Simulation summary

1. lead technetium bromide (PbTcBr₆) [C2/m]: r2SCAN+rVV10 E above hull 51 meV atom⁻¹, cohesive energy 3.03 eV atom⁻¹, crystal density 4.68 g cm⁻³, DFT+SOC formation energy -0.661 eV atom⁻¹
2. Nb5Mo4Cu [P4/mmm]: r²SCAN average partial charge on niobium by Bader partitioning 0.63 e, average partial charge on molybdenum by Bader partitioning -0.57 e, average partial charge on copper by Bader partitioning -0.86 e
3. WNi₆Rh intermetallic [I4/mmm]: r²SCAN V/N 11.6 Å^3/atom
4. SrYAgSe₂S [Cmcm]: r2SCAN shifted to the HSE06 gap refractive index along the a axis at 589 nm 2.74, refractive index along the b axis at 589 nm 2.70, refractive index n in the crystallographic c direction at λ = 589 nm 2.68
5. strontium gold germanide (SrAu₆Ge₄) [I4̄2m]: r²SCAN V/N 21.0 Å^3/atom
6. Ni12Pd2Si7 [P-6]: r²SCAN average volume of nickel atoms by Bader partitioning 11.0 Å³, average volume of palladium atoms by Bader partitioning 15.1 Å³, average volume of silicon atoms by Bader partitioning 10.6 Å³
7. copper iron sulfide (CuFe₂S₄) [R3m]: r²SCAN E_f -0.44 eV atom⁻¹
8. rubidium nickel titanium sulfide (Rb₂NiTiS₄) [P1̄]: r2SCAN+rVV10 m_e* (DOS) 14 m0, conduction-band effective DOS at 300 K 1.3e+21 cm⁻³, splitting between the lowest CB and the next like-spin CB 0.00 eV, energy offset to the CBM of the other spin channel 0.01 eV, valence-band hole effective mass 23 m0, m*_DOS,h 11 m0
9. strontium cobalt silicide (SrCo₄Si₆) [I4̄2m]: r²SCAN partial DOS of Sr 4d states at E_F per eV and Sr atom 0.15, partial DOS of Co 3d states at E_F per eV and Co atom 0.63, partial DOS of Si 3p states at E_F per eV and Si atom 0.18
10. Gd₂PCl₂ [P3̄m1]: r2SCAN+rVV10 Gd 5d PDOS per atom integrated over occupied states 1.9, centroid of the occupied Gd 5d PDOS (E_F = 0) -3.72 eV, Gd 4f PDOS per atom integrated over occupied states 7.1, centroid of the occupied Gd 4f PDOS (E_F = 0) -5.92 eV, P 3p PDOS per atom integrated over occupied states 3.8, centroid of the occupied P 3p PDOS (E_F = 0) -3.24 eV
11. SrLa4Se5 [I4/mmm]: r2SCAN+rVV10 elastic shear modulus 34.7 GPa, E-modulus 89.3 GPa, negative ratio of transverse to axial strain 0.29, crystal density 6.07 g cm⁻³, bulk modulus 69.2 GPa, universal anisotropy index A^U 2.6
12. SeF [P1]: HSE06 computed minimum direct band gap 2.83 eV, computed band-gap energy (incl. SOC) 2.75 eV
13. rubidium yttrium niobium chloride (RbYNb₆Cl₁₈) [R3]: r2SCAN+rVV10 Nb–Cl nearest-neighbor distance 2.45 angstrom, Y–Cl nearest-neighbor distance 2.62 angstrom, Rb–Cl nearest-neighbor distance 3.46 angstrom
14. BiTeS [C2/m]: r2SCAN+rVV10 centroid of the occupied Te 5p PDOS (E_F = 0) -2.55 eV, S 3p PDOS per atom integrated over occupied states 4.6, centroid of the occupied S 3p PDOS (E_F = 0) -2.86 eV
15. Ag₃Au₆Ga intermetallic [P2₁/m]: r²SCAN Au–Ga nearest-neighbor distance 2.64 angstrom, nearest-neighbour spacing d(Au–Au) 2.84 angstrom, Ag–Au nearest-neighbor distance 2.85 angstrom
16. CaZnSn intermetallic [P6₃mc]: r²SCAN product of resistivity and electron mean free path along the least favourable axis 163 ×10⁻¹⁶ Ω m²